Calculated properties

Within PBEsol (partly with r2SCAN force constants) + T-matrix and Boltzmann transport, P on Si's site in 3C-SiC [F-43m] (charge +1, no free-carrier scattering, 1e20 defects/cm³, 300 K, relaxation-time approximation) (remark: the same calculation in r2SCAN missed its lab check on dopants that give free carriers; the defect's scattering is probably a little low) is found to have a phonon frequency (below which 50% of the heat is carried) of 5.1 THz and a phonon mean free path (below which 50% of the heat is carried) of 610 nm.
Within r2SCAN + T-matrix and Boltzmann transport, P on Al's site in α-Al2O3 [R-3c] (neutral, 1e20 defects/cm³, 300 K, relaxation-time approximation) (remark: this method missed its lab check) is found to have a phonon frequency (below which 50% of the heat is carried) of 4.1 THz and a phonon mean free path (below which 50% of the heat is carried) of 61 nm.
A tantalum atom occupying an aluminum lattice site in AlAs (aluminum arsenide) (neutral, 2 unpaired electrons, 1e20 defects/cm³, 300 K, relaxation-time approximation) was studied in PBEsol (partly with r2SCAN force constants) + T-matrix and Boltzmann transport (remark: the same calculation in r2SCAN missed its lab check; leaves out scattering by the defect's spin or reorientation), where its phonon frequency (below which 50% of the heat is carried) equals 2.3 THz and its phonon mean free path (below which 50% of the heat is carried) equals 100 nm.
Within r2SCAN + T-matrix and Boltzmann transport, V on Zn's site in ZnInGaO4 [R3m] (ordered model, charge +3, no free-carrier scattering, 1e20 defects/cm³, 300 K, relaxation-time approximation) (remark: this method missed its lab check on dopants that give free carriers; the defect's scattering is probably a little low; the real, disordered material conducts heat much less well) is found to have a phonon frequency (below which 50% of the heat is carried) of 1.3 THz and a phonon mean free path (below which 50% of the heat is carried) of 310 nm.
Within PBEsol (partly with r2SCAN force constants) + T-matrix and Boltzmann transport, La on Ga's site in beta-Ga2O3 [C2/m] (octahedral Ga site, neutral, 1e20 defects/cm³, 300 K, relaxation-time approximation) (remark: the same calculation in r2SCAN missed its lab check) is found to have a phonon frequency (below which 50% of the heat is carried) of 2.3 THz and a phonon mean free path (below which 50% of the heat is carried) of 33 nm.
Within PBEsol (partly with r2SCAN force constants) + T-matrix and Boltzmann transport, H on C's site in C [Fd-3m] (charge +1, H relaxed off the site, no free-carrier scattering, 1e20 defects/cm³, 300 K, relaxation-time approximation) (remark: the same calculation in r2SCAN missed its lab check on dopants that give free carriers; from a small supercell, whose images affect the defect strongly) is found to have a phonon frequency (below which 50% of the heat is carried) of 5.8 THz and a phonon mean free path (below which 50% of the heat is carried) of 1200 nm.
An yttrium atom occupying an indium lattice site in InP (indium phosphide) (neutral, 1e20 defects/cm³, 300 K, relaxation-time approximation) was studied in HSE06 (partly with r2SCAN force constants) + T-matrix and Boltzmann transport (remark: the same calculation in r2SCAN missed its lab check), where its phonon frequency (below which 50% of the heat is carried) equals 1.4 THz and its phonon mean free path (below which 50% of the heat is carried) equals 250 nm.
Within HSE06 (partly with r2SCAN force constants) + T-matrix and Boltzmann transport, interstitial Au in diamond cubic Si [Fd-3m] (charge +1, no free-carrier scattering, 1e20 defects/cm³, 300 K, relaxation-time approximation) (remark: the same calculation in r2SCAN missed its lab check on dopants that give free carriers; from a small supercell, whose images affect the defect strongly; rough, as an atom is too loosely held to be harmonic) is found to have a phonon frequency (below which 50% of the heat is carried) of 3.2 THz and a phonon mean free path (below which 50% of the heat is carried) of 69 nm.